{"formula": "copper", "sg": "Fm-3m", "case": "Ga substituting for Cu at an intrinsic stacking fault (ISF) on (111)", "xc": "r2SCAN", "remark": "this method missed its lab check", "change in fault energy per 1% of sites, estimated for a dilute random solid solution [mJ/m²]": -4.8}